NaMn2As2 (I4/mmm) was studied in r²SCAN, where its density equals 4.72 g/cm³, its cohesive energy Ec equals 3.20 eV per atom and its N(EF) equals 0.183 per eV per atom. Within PBE, cubic Laves phase YCo₂ is found to have a density of 7.42 g/cm³, a ΔE vs. competing phases of -4 meV atom⁻¹, a cohesive energy Ec of 4.93 eV per atom and a N(EF) of 1.05 per eV per atom. tetragonal sodium aluminum silicide (NaAlSi) (P4/nmm) was studied in PBE, where its density equals 2.06 g/cm³, its ΔE vs. competing phases equals -87 meV atom⁻¹, its cohesive energy Ec equals 3.12 eV per atom and its N(EF) equals 0.17 per eV per atom. Within r2SCAN+rVV10, trigonal Be₂CrO₄H (P3̄m1) is found to have a density of 3.73 g/cm³, a ΔE vs. competing phases of 42 meV atom⁻¹ and a cohesive energy Ec of 5.62 eV per atom. orthorhombic magnesium manganese nickel germanide (MgMn₂Ni₃Ge₃) (Pnma) was studied in r²SCAN, where its density equals 6.94 g/cm³, its ΔE vs. competing phases equals 14 meV atom⁻¹, its cohesive energy Ec equals 4.07 eV per atom and its N(EF) equals 0.47 per eV per atom. Within r2SCAN+rVV10, LuOCl (R-3m) is found to have a density of 6.93 g/cm³, a ΔE vs. competing phases of -106 meV atom⁻¹ and a cohesive energy Ec of 6.37 eV per atom. orthorhombic AgHgSCl (Pmma) was studied in r2SCAN+rVV10, where its density equals 6.36 g/cm³, its ΔE vs. competing phases equals -3 meV atom⁻¹ and its cohesive energy Ec equals 2.54 eV per atom. When Cs3Bi2Br9 (P-3m1) is measured, the density is 4.65 g/cm³. trigonal cesium bismuth bromide was studied in r2SCAN+rVV10, where its density equals 4.82 g/cm³, its ΔE vs. competing phases equals -19 meV atom⁻¹ and its cohesive energy Ec equals 2.91 eV per atom. Within r²SCAN, hexagonal rubidium lanthanum platinum arsenide (RbLa₂Pt₃As₃) (P6̄m2) is found to have a density of 8.82 g/cm³, a cohesive energy Ec of 4.96 eV per atom and a N(EF) of 0.44 per eV per atom. When PbZrF6 (Cmme) is measured, the density is 5.9 g/cm³. PbZrF6 (Cmme) was studied in PBE, where its density equals 5.82 g/cm³, its ΔE vs. competing phases equals -28 meV atom⁻¹ and its cohesive energy Ec equals 5.25 eV per atom. Zr2Cu3Zn2 (R-3m) was studied in r²SCAN, where its density equals 7.64 g/cm³, its cohesive energy Ec equals 3.91 eV per atom and its N(EF) equals 0.613 per eV per atom. orthorhombic nickel orthotitanate (Ni₂TiO₄) (Cmmm) was studied in r2SCAN+U, where its density equals 5.17 g/cm³. In experiments on AgInS2 (I-42d), the density is 4.97 g/cm³ (chalcopyrite). chalcopyrite AgInS2 (I-42d) was studied in r2SCAN+rVV10, where its density equals 4.91 g/cm³, its ΔE vs. competing phases equals -10 meV atom⁻¹ and its cohesive energy Ec equals 3.55 eV per atom. trigonal lanthanum uranium carbide (La₂UC₂) (P3̄m1) was studied in r2SCAN+rVV10, where its density equals 8.17 g/cm³, its ΔE vs. competing phases equals 22 meV atom⁻¹, its cohesive energy Ec equals 6.21 eV per atom and its N(EF) equals 0.47 per eV per atom. Within r2SCAN+rVV10, rhombohedral copper molybdenum chloride (CuMoCl₄) (R3̄) is found to have a density of 3.42 g/cm³ and a cohesive energy Ec of 3.54 eV per atom. MgHfCo4 (F-43m) (no spin) was studied in PBE, where its density equals 9.33 g/cm³, its cohesive energy Ec equals 4.88 eV per atom and its N(EF) equals 1.20 per eV per atom. CaLa2Au3Sn3 (R3m) was studied in r²SCAN, where its density equals 8.80 g/cm³, its cohesive energy Ec equals 4.20 eV per atom and its N(EF) equals 0.26 per eV per atom. Within r2SCAN+D4, trigonal copper scandium sulfide (CuScS₂) (P3m1) is found to have a density of 4.00 g/cm³ and a ΔE vs. competing phases of -30 meV atom⁻¹. Within r2SCAN+U+rVV10, triclinic rubidium lutetium manganese oxide (Rb₂LuMnO₄) (P1̄) is found to have a density of 6.46 g/cm³ and a ΔE vs. competing phases of 81 meV atom⁻¹. monoclinic mercurous oxide (Hg₂O) (P2₁/c) was studied in r2SCAN+rVV10, where its density equals 12.18 g/cm³, its ΔE vs. competing phases equals 23 meV atom⁻¹ and its cohesive energy Ec equals 1.72 eV per atom. tetragonal intermetallic EuCu₂Al₂ (I4/mmm) was studied in r²SCAN, where its density equals 6.09 g/cm³, its ΔE vs. competing phases equals 32 meV atom⁻¹, its cohesive energy Ec equals 3.75 eV per atom and its N(EF) equals 0.84 per eV per atom. Within r2SCAN+U, Li2FeO3 (Cc) is found to have a density of 3.90 g/cm³ and a ΔE vs. competing phases of 5 meV atom⁻¹. CsRbNaSb (F-43m) was studied in r2SCAN+rVV10, where its density equals 4.04 g/cm³ and its cohesive energy Ec equals 1.92 eV per atom. rhombohedral U₂B₂C (R3̄m) was studied in r²SCAN, where its density equals 13.50 g/cm³, its ΔE vs. competing phases equals 90 meV atom⁻¹, its cohesive energy Ec equals 6.59 eV per atom and its N(EF) equals 0.84 per eV per atom. Na3CoF6 (P21/c) was studied in r²SCAN, where its density equals 3.46 g/cm³ and its cohesive energy Ec equals 4.05 eV per atom. orthorhombic manganese vanadium fluoride (MnVF₄) (Cmmm) was studied in r2SCAN+U, where its density equals 3.91 g/cm³. Within r2SCAN+rVV10, rhombohedral potassium indium bromide (KInBr₂) (R3̄m) is found to have a density of 3.68 g/cm³, a ΔE vs. competing phases of 46 meV atom⁻¹ and a cohesive energy Ec of 2.95 eV per atom. Within LAK, hexagonal strontium magnesium silicide (SrMgSi) (P6̄2m) is found to have a density of 3.04 g/cm³ and a N(EF) of 0.01 per eV per atom. Within r²SCAN, tetragonal manganese nickel gold antimonide (Mn₂NiAuSb₂) (I4̄2d) is found to have a density of 8.65 g/cm³, a ΔE vs. competing phases of 7 meV atom⁻¹, a cohesive energy Ec of 3.57 eV per atom and a N(EF) of 0.19 per eV per atom. Within r2SCAN+rVV10, ScSn2TaO6 (R3m) is found to have a density of 6.80 g/cm³, a ΔE vs. competing phases of 127 meV atom⁻¹ and a cohesive energy Ec of 6.24 eV per atom. In the lab, ZrCl3 (phase not stated) shows a density of 3.05 g/cm³. Within r2SCAN+rVV10, trigonal zirconium trichloride (ZrCl₃) (P3₁12) is found to have a density of 3.42 g/cm³, a ΔE vs. competing phases of 57 meV atom⁻¹ and a cohesive energy Ec of 4.54 eV per atom. Within PBE, tetragonal LaNiGeH (I4₁md) is found to have a density of 6.97 g/cm³, a ΔE vs. competing phases of 59 meV atom⁻¹, a cohesive energy Ec of 4.36 eV per atom and a N(EF) of 0.72 per eV per atom.